First-principles data

Q: What does ωB97M-V/C-PCM//B3LYP-D4 give for the aqueous oxidation of the Si-Ge bond of Si(SiH3)2(OH)-GeH3 (a cluster model of SiGe) by peracetic acid (3 further explicit waters, etchant at 1 mol/L, multistep oxidation) (remark: this method missed its lab check; ωB97M-V's barriers for Ge and SiGe are far above those from measured etch rates)?
A: The Gibbs energy barrier at 25 °C (largest rise from the reactants or any minimum reached first) is 95.1 kJ/mol and the log10 of the Eyring rate per bond in s⁻¹ (25 °C, 1 mol/L of etchant) is -3.9.